Simulation summary

Q: What does EAM (force field) give for Mg2Pb in Fm-3m (+0.75% biaxial strain in the (001) plane)?
A: The lowest zone-center optical phonon frequency (negative if imaginary) is 155.1 cm^-1.

Task: estimate the SevenNet-0 (machine-learned potential) result for BiRuTi2O6 in R3.
Answer: lowest zone-center optical phonon frequency (negative if imaginary) 77.21 cm^-1

Q: What does DFT (LDA) give for aluminum antimonide in R-3m (under 2 GPa pressure)?
A: The lowest zone-center optical phonon frequency (negative if imaginary) is 65.50 cm^-1.

Task: estimate the MACE-MPA-0 (machine-learned potential) result for CoNiGeSi in Pm.
Answer: lowest zone-center optical phonon frequency (negative if imaginary) 129.9 cm^-1

Q: What does DFT-r2SCAN give for cassiterite (tin dioxide)?
A: The lowest zone-center optical phonon frequency (negative if imaginary) is 117.8 cm^-1.

Task: estimate the PET-OMat-S (machine-learned potential) result for Fe3CoPt8 in P2/m (remark: not the ground state).
Answer: lowest zone-center optical phonon frequency (negative if imaginary) 61.84 cm^-1

Q: What does EAM (force field) give for W6PtAl in P-4m2?
A: The lowest zone-center optical phonon frequency (negative if imaginary) is 72.73 cm^-1.

Q: What does DFT-r2SCAN give for silver bifluoride in R-3m?
A: The lowest zone-center optical phonon frequency (negative if imaginary) is 102.1 cm^-1, the ε_∞ (isotropic average) is 2.299 and the polarization-averaged long-wavelength refractive index is 1.516.

Q: What does DFT (LDA) give for MgBi in P-6m2 (-1% biaxial strain in the (0001) plane)?
A: The lowest zone-center optical phonon frequency (negative if imaginary) is 112.8 cm^-1.

Task: estimate the DFT (LDA) result for BaSrHfTiO6 in Pmm2.
Answer: lowest zone-center optical phonon frequency (negative if imaginary) 70.94 cm^-1, ε_∞ (isotropic average) 5.179 and polarization-averaged long-wavelength refractive index 2.276

Q: What does DFT-PBE give for PdTiGe in P4/nmm?
A: The lowest zone-center optical phonon frequency (negative if imaginary) is 69.78 cm^-1.

Q: What does DFT-PBE give for BaPbPI in Pmm2?
A: The lowest zone-center optical phonon frequency (negative if imaginary) is -27.23 cm^-1.